{"formula": "HfTiRh6", "sg": "P4/mmm, no. 123", "case": "+2.4% isotropic strain within the (001) plane", "xc": "DFT-HSE06", "calculated band gap [eV]": 0.00}